Computed values

r²SCAN+D3(BJ) run on 1T-NbS2 (space group P-3m1), -1.5% uniaxial strain along [0001], other dimensions held finished: mean distance to the nearest neighbour = 2.469 Å, shortest distance from Nb to its first shell of neighbours = 2.469 Å, longest distance from Nb to its first shell of neighbours = 2.469 Å
PBEsol run on CaCu₃Si₂ (space group P6/mmm) finished: formation energy = -0.27 eV per atom
r²SCAN run on LuPt2Al2 (space group P4/nmm), -2% uniaxial strain along [110] finished: theoretical band gap = 0.00 eV
PBEsol run on ScHfIrCo (space group F-43m), +1% biaxial strain in the (110) plane finished: net magnetic moment = 0.21 μB per atom
r²SCAN run on Mn₃Sn₂Se₂ (space group R3̄m), no spin (remark: doubtful: it includes the strain energy of another functional's geometry) finished: energy relative to the ferromagnetic start = 896.6 meV per Mn atom
PBEsol run on MoCo₃Si₄ (space group R3), -1% biaxial strain in the (0001) plane finished: volume = 11.6 Å³ per atom
HSE06 run on AuPd3 (space group Cmmm), at 1.5 GPa finished: density of states within about 0.2 eV of the Fermi level = 0.970 states/eV per atom, mean Fermi velocity = 3.648 10⁵ m/s
HISS run on HfZr2VN4 (space group Cm), -1.5% uniaxial strain along [100] finished: theoretical band gap = 0.00 eV
PBEsol+DMFT run on Co3Si2 (space group P4/mmm) finished: largest lasting moment of a d shell in the paramagnet = 1.585 μB, largest instantaneous moment of a d shell = 1.853 μB
r²SCAN run on MgInSnSb (space group P4mm), -0.75% uniaxial strain along [001] finished: lattice constant a = 3.371 Å, lattice constant c = 9.043 Å, density = 6.133 g/cm³, mean distance to the nearest neighbour = 3.181 Å, shortest distance from Mg to its first shell of neighbours = 3.095 Å, longest distance from Mg to its first shell of neighbours = 3.371 Å
GW (G0W0@r²SCAN) run on OsCl₄ (space group Cmmm), +1% biaxial strain in the (001) plane finished: theoretical band gap = 2.36 eV
PBEsol run on Co₄FePtNi₁₂ (space group P1̄) finished: density of states within about 0.4 eV of the Fermi level = 1.218 states/eV per atom, spin polarisation near the Fermi level = -63.37 %, largest spin moment on one atom = 2.723 μB